Computed values

CuAl (space group C2/m), interstitial F next to a vacancy of Cu, vacancy on the 2a Cu site, cell with β = 125° | PBEsol (remark: not checked against measurements; a lower pair with a displaced host atom isn't counted) | defect formation energy relative to the lowest-energy F site at the Cu-rich limit where a native defect becomes spontaneous: 0.23 eV | defect formation energy relative to the lowest-energy F site at the Al-rich limit where a native defect becomes spontaneous: 0.23 eV | ΔEf relative to the most stable F site (midpoint chemical potentials): 0.23 eV